At the rev-vdW-DF2 level, the band of the C-C stretch of CH bonded to two C (mixed with the skeletal bend at CH bonded to two C; bend of CH bonded to two C; the 4th highest in wavenumber of 4 such; one mode per cell) at the reacting site after the step O-H* + SiPh(OMe)3 → O-SiPh(OMe)2* + MeOH on α-cristobalite SiO2(101) with 4.9 single silanols per nm² (1.6 nm² cell) (remark: the product may have lower forms) shows a mean internuclear distance r of the bonds taking part in the stretch of 1.397 Å. At the r2SCAN+rVV10 level, the band of the symmetric Si-H stretch of SiH3 bonded to Si (one mode per cell) at the reacting site after the step SiH4(g) → SiH3* + H* (at the two atoms of one dimer (bare Si and bare Si)) on clean Si(001)-2×1 (2.4 nm² cell) (remark: the product may have lower forms) shows a mean internuclear distance r of the bonds taking part in the stretch of 1.486 Å and a Cartesian interatomic force constant along the bond of 16.6 eV/Å².